HSE06 hybrid DFT run on monoclinic HfO2 (P21/c), C on O's site next to Zr on Hf's site, charge +3, spin 1/2, on the O site with 3 Hf at a mean 2.08 Å, about C1 symmetry, nucleus: O with 1 C at 1.38 Å, 1 Hf at 2.19 Å and 1 Zr at 2.22 Å, 1.38 Å from the atom with the most spin finished: ¹⁷O HFC principal value Aii (lowest in magnitude) = 5.91 MHz, intermediate-magnitude principal value of the ¹⁷O hyperfine tensor = 7.69 MHz, largest-magnitude principal value of the ¹⁷O hyperfine tensor = -49.1 MHz, core contribution to the ¹⁷O Fermi contact term = 14.2 MHz
HSE06 hybrid DFT run on corundum (Al2O3), pair made of C at the O position and Ga at the Al position, charge +1, spin 1/2, about C1 symmetry, nucleus: O with 4 Al at 1.83 to 1.99 Å, 2.74 Å from the atom with the most spin (remark: this charge is never the stable one) finished: ¹⁷O HFC principal value Aii (lowest in magnitude) = -5.19 MHz, intermediate-magnitude principal value of the ¹⁷O hyperfine tensor = -5.24 MHz, largest-magnitude principal value of the ¹⁷O hyperfine tensor = -17.1 MHz, core contribution to the ¹⁷O Fermi contact term = 2.93 MHz